Simulation summary

CdSnPAs (P1, triclinic) | HSE06 hybrid DFT | calculated largest gap near EF 0.794 eV | calculated occupied-unoccupied gap 0.794 eV
Cd4Zn3S7 (Imm2, orthorhombic), Se on the S site (Se_S) (site 1 of 7), with 7.14% selenium | DD-RSH-CAM | calculated largest gap near EF 2.677 eV | calculated occupied-unoccupied gap 2.677 eV
Ga3Al3PAs5 (P1, triclinic), neutral vacancy on the Al sublattice (V_Al) (site 1 of 3), 24-atom simulation cell | r2SCAN meta-GGA | calculated largest gap near EF 1.283 eV | calculated occupied-unoccupied gap 0.000 eV
Cd5ZnSe5Te (P3), neutral Te-on-Cd antisite (site 2 of 3), 36-atom cell | DD-r²SCANH | calculated largest gap near EF 1.744 eV | calculated occupied-unoccupied gap 1.744 eV
2H-barium nickelate, Mo on the Ni site (Mo_Ni), with 12.5% molybdenum | DFT (PBEsol) | calculated largest gap near EF 0.447 eV | calculated occupied-unoccupied gap 0.447 eV
Mg2In3GaO8 (R-3m, rhombohedral) | HSE06 hybrid DFT | calculated largest gap near EF 3.632 eV | calculated occupied-unoccupied gap 3.632 eV
Cs2TlTiBr6 (I4/mmm), Se substituting for Br, 1 in 18 | HSE06 hybrid DFT (remark: doubtful) | calculated largest gap near EF 2.331 eV
Rb3PtH5 (P4/mbm), Au substituting for Pt, 1 in 4 | r2SCAN meta-GGA | calculated largest gap near EF 2.373 eV | calculated occupied-unoccupied gap 0.432 eV
In6AlSb7 (P1), Cd substituting for In (site 3 of 3), 1 in 12 | HSE06 hybrid DFT | calculated largest gap near EF 0.593 eV | calculated occupied-unoccupied gap 0.000 eV
Mg2Cd4S5Se (Cm, monoclinic), neutral interstitial Mg (Mg_i), 36-atom simulation cell | DD-r²SCANH (remark: doubtful) | calculated largest gap near EF 1.820 eV | net magnetic moment of the simulation cell (spin only) 0.000 μ_B
HfTi3O8 (Immm), S substituting for O (site 2 of 3), 1 in 32 | CAM-B3LYP | calculated largest gap near EF 5.510 eV | calculated occupied-unoccupied gap 5.510 eV
KAsSe2 (Cc), Cl substituting for Se (site 2 of 4), 1 in 16 | HSE06 hybrid DFT (remark: doubtful) | calculated largest gap near EF 1.048 eV